Simulation summary

DFT-PBEsol gives Sr3LaO4 (Pm-3m) a mass density of 5.83 g/cm^3, a formation energy ΔE_cp relative to the most competing phases of 44 meV atom⁻¹ and a density of states at the Fermi energy of 0.21 per eV per atom.

DFT-HSE06 gives Cu3BSe4 (I-42m) a calculated band gap E_g of 0.00 eV.

DFT-r2SCAN predicts that RuPt2P6 (P-31m) has a shear elastic modulus of 74 GPa and an E of 195 GPa.

DFT-r2SCAN predicts that Ti4V4Fe14NiBeSi8 (F-43m) has a mass density of 6.74 g/cm^3, a formation energy ΔE_cp relative to the most competing phases of 70 meV atom⁻¹, an atomisation energy per atom of 5.04 eV per atom and a density of states at the Fermi energy of 0.36 per eV per atom.

DFT-r2SCAN gives Hf2Ti3GeO12 (P-1) a magnetic moment of 0.00 μB per atom.

DFT-r2SCAN predicts that Ca2Tm5S8 (I4/mmm) has a mass density of 5.99 g/cm^3, a formation energy ΔE_cp relative to the most competing phases of 33 meV atom⁻¹ and a density of states at the Fermi energy of 0.25 per eV per atom.

r²SCAN+U gives CuBeCoO3 (R3m) a magnetic moment of 0.00 μB per atom.

PBEsol, with HSE06's band energies predicts that YAg3Se3 (R-3) (carriers: electrons) has a relative contribution of acoustic phonons to the resistivity for conduction electrons, to the nearest 5 per cent of 0.00 % and a DOS effective mass m*_d of electrons with HSE06 band energies of 0.17 m₀.

DFT-PBEsol gives Au4Ge3 (I-43d) a magnetic moment of 0.00 μB per atom.

DFT-r2SCAN gives YNi2Si2 (I4/mmm) a magnetic moment of 0.00 μB per atom.

DFT-r2SCAN gives Sc2SiSe (Cmcm) an intermediate-to-maximum principal plasma frequency ratio of 0.77, a solar absorption efficiency of a flat surface of 56 %, a visible light transmission (VLT) at 200 nm film thickness of 0.00 %, a negative of the ratio of the real to the imaginary part of the permittivity at 555 nm of 0.00, a reflectivity at 555 nm of 37 % and a reflectance contrast between polarisations at 555 nm of 17 points.

DFT-r2SCAN predicts that Cu6Zn6Al (Fmm2) has a transport spin polarization (negative if minority spins dominate) of 0.00 %, a lowest Drude plasma frequency in any crystal direction of 5.34 eV, a maximum plasma frequency over all directions of 5.40 eV, a ρλ of 17.7 10⁻¹⁶ Ω m², a (ρλ)_min (best transport axis) of 17.5 10⁻¹⁶ Ω m² and a ρ × λ (worst-case axis) of 18.0 10⁻¹⁶ Ω m².